First-principles data

ZnTe, (10-10)-oriented slab, about 7 Å thick by DFT-r2SCAN -> CBM depth below vacuum 3.1 eV
MnZnS2 (No. 156), (11-20) slab, 5.8 Å film by DFT-HSE06 (remark: not the ground state) -> CBM depth below vacuum 3.3 eV